Simulation summary

At the ωB97M-V//ωB97X-D3(BJ) level, the gas-phase dissociative electron attachment e⁻ + MoOCl(NEtMe) → MoCl(NEtMe) + O⁻ (remark: not checked against measurements; a ground state's spin is unsure) shows a thermodynamic threshold energy at 0 K of 4.99 eV.

According to B2GP-PLYP-D3(BJ)//ωB97X-D3(BJ), the fragmentation of an isolated Sn(SH)₂ molecule into Sn(SH)⁻ and SH upon electron attachment (remark: not checked against measurements) has a thermodynamic threshold energy at 0 K of 2.01 eV.

At the CCSD(T)//ωB97X-D3(BJ) level, dissociative electron attachment to gas-phase AlCl₂(NCO) forming NCO⁻ and AlCl₂ (remark: not checked against measurements) shows a thermodynamic threshold energy at 0 K of 1.64 eV.

At the B2GP-PLYP-D3(BJ)//ωB97X-D3(BJ) level, the gas-phase dissociative electron attachment e⁻ + AlH(SiMe3) → Al(SiMe3)⁻ + H (remark: not checked against measurements) shows a thermodynamic threshold energy at 0 K of 1.75 eV.